Formula & Symmetry & Case & Theory & Remark & Ionization energy [eV] & experiment \\
\hline
chalcostibite CuSbS2 & Pnma & (010) surface, ending in CuSbS2 over CuSbS2, from the bulk band edges & HSE & - & 5.57 & CuSbS2 (Pnma): ionisation energy 4.98 eV (surface cleaned in vacuo, no thermal treatment, Sb- and S-rich surface, XPS) \\
Cu3VTeS3 & R3m & (10-11) surface, ending in half a plane of Cu over Te, from the bulk band edges & r²SCAN & - & 4.30 & - \\
(110)-oriented YMoN$_{3}$ surface & C2/c & outermost layer a half layer of N, subsurface Y, from the bulk band edges & r²SCAN & - & 5.85 & - \\
(101)-oriented PaCl$_{4}$ surface & I4$_{1}$/amd & outermost layer Cl, subsurface Cl and 2 Cl, from the bulk band edges & r²SCAN+rVV10 & - & 5.87 & - \\
galena (PbS) & Fm$\bar{3}$m & (100) slab, outermost layer PbS, subsurface PbS, from the bulk band edges & r²SCAN+rVV10 & - & 4.27 & PbS (Fm-3m): ionisation energy 5 eV (photoemission threshold) \\
Y2MgVO6 & P21/c & (010) surface, ending in 2 O over Y, from the bulk band edges & HSE & - & 6.44 & - \\
diopside (CaMgSi$_{2}$O$_{6}$) & - & (110) slab, outermost layer O (out of SiO$_{2}$), subsurface SiO (out of SiO$_{2}$) and O, from the bulk band edges & HSE & - & 9.39 & - \\
(010)-oriented BiScO$_{4}$ surface & P2/c & outermost layer 2 O, subsurface Bi, from the bulk band edges & r²SCAN & - & 7.49 & - \\
(10$\bar{1}$)-oriented SrP$_{7}$ surface & P2$_{1}$/c & outermost layer Sr, subsurface P, from the bulk band edges & r²SCAN & - & 4.11 & - \\
(001)-oriented YGaO$_{3}$ surface & C2/c & outermost layer O, subsurface O and O, from the bulk band edges & r²SCAN & - & 6.26 & - \\
(331)-oriented half-Heusler HfIrSb surface & F$\bar{4}$3m & outermost layer Hf, subsurface Ir, from the bulk band edges & r²SCAN & - & 3.80 & - \\
(110)-oriented ordered AgInTe$_{1.5}$S$_{0.5}$ surface & C2 & outermost layer Te, subsurface In, from the bulk band edges & HSE & - & 5.56 & - \\
(011)-oriented K$_{2}$MnP$_{2}$S$_{6}$ surface & P2$_{1}$/c & outermost layer KS$_{2}$, subsurface K, from the bulk band edges & HSE & - & 5.60 & - \\
(001)-oriented ordered GeSe$_{0.875}$S$_{0.125}$ surface & P$\bar{1}$ & outermost layer 4 Ge, subsurface 4 Se, from the bulk band edges & HSE & - & 5.00 & - \\
(110)-oriented Ca$_{2}$TiO$_{4}$ surface & Pnma & outermost layer 2 O, subsurface TiO, from the bulk band edges & HSE & - & 7.86 & - \\
Ba3V2Se8 & R-3m & (01-15) surface, ending in 3 Se over Se, from the bulk band edges & r²SCAN+rVV10 & - & 5.38 & - \\
(001)-oriented SI$_{2}$O$_{6}$ surface & C2/c & outermost layer O, subsurface 2 O, from the bulk band edges & HSE & - & 8.02 & - \\
(100)-oriented TmN surface & Fm$\bar{3}$m & outermost layer TmN, subsurface TmN, from the bulk band edges & HSE & 4f levels left out & 3.85 & - \\
(010)-oriented MgRuO$_{4}$ surface & P2/c & outermost layer 4 O, subsurface 2 Ru, from the bulk band edges & r²SCAN & - & 6.43 & - \\
(001)-oriented Cd$_{3}$TeSe$_{2}$ surface & Fdd2 & outermost layer a half layer of Cd, subsurface TeSe$_{2}$, from the bulk band edges & HSE & - & 5.74 & - \\
(010)-oriented La$_{2}$AgP$_{2}$O surface & C2/m & outermost layer La$_{2}$AgP$_{2}$O, subsurface La$_{2}$AgP$_{2}$O, from the bulk band edges & r²SCAN & - & 3.41 & - \\
ilmenite-type NiMnO3 & R-3 & (10-14) surface, ending in O over 2 O, from the bulk band edges & HSE & - & 7.93 & - \\
(11$\bar{1}$)-oriented Cu$_{2}$ZnSiTe$_{3}$S surface & Cm & outermost layer Cu, subsurface Te, from the bulk band edges & HSE & - & 5.57 & - \\
(11$\bar{2}$0)-oriented La$_{3}$AlVS$_{7}$ surface & P6$_{3}$ & outermost layer La, subsurface LaS$_{2}$, from the bulk band edges & r²SCAN & - & 3.17 & - \\
(110)-oriented ScIn(PO$_{4}$)$_{2}$ surface & I$\bar{4}$m2 & outermost layer 2 O, subsurface InP, from the bulk band edges & r²SCAN & - & 8.39 & - \\
(011)-oriented Rb$_{3}$PO$_{4}$ surface & Pnma & outermost layer Rb, subsurface Rb and O, from the bulk band edges & r²SCAN & - & 3.80 & - \\
clinopyroxene CaZnGe2O6 & C2/c & (110) surface, ending in O over ZnO, from the bulk band edges & HSE & - & 8.48 & - \\
MgCdSn2P4 & I-4 & (001) surface, ending in half a plane of P over MgSn, from the bulk band edges & r²SCAN+rVV10 & - & 5.56 & - \\
(11$\bar{1}$)-oriented CdSnSbP surface & Cc & outermost layer a half layer of Sb, subsurface Cd, from the bulk band edges & HSE & - & 5.06 & - \\
(20$\bar{1}$)-oriented Zn$_{3}$Mn$_{3}$O$_{8}$ surface & C2/m & outermost layer a half layer of Zn, subsurface Zn and O, from the bulk band edges & r²SCAN & - & 3.45 & - \\
AgNi(CO3)2 & C2/c & (22-1) surface, ending in O over O and 2 O, from the bulk band edges & r²SCAN+U & - & 6.62 & - \\
MgWO4 & P2/c & (001) surface, ending in O over O, from the bulk band edges & r²SCAN & - & 7.93 & - \\